First-principles data

clean (110) surface of molybdenum in comparison with amorphous SiO2 bearing 4.1 OH per square nanometer, initial uptake of bis(ethylbenzene)molybdenum after the inhibitor (dimethylamino)trimethylsilane (100 Pa; a layer with a one-molecule gap in each cell wherever it stays), precursor partial pressure 10 Pa
functional: transition-state theory on optB88-vdW//r²SCAN+rVV10 (no better than guessing on published processes)
remark: r2SCAN+rVV10 missed its lab check on sticking probabilities; first steps on ideal surfaces, not a film's selectivity; one patch of a glass that a learned potential made; the slab has a lower form; this approach missed its lab check on selectivity; uptake on Mo(110) may be too high; uptake on SiO2 is rough
log10 of the relative uptake rate on Mo(110) versus SiO2 at 150 °C: 22.2
log10 of the relative uptake rate on Mo(110) versus SiO2 at 250 °C: 19.1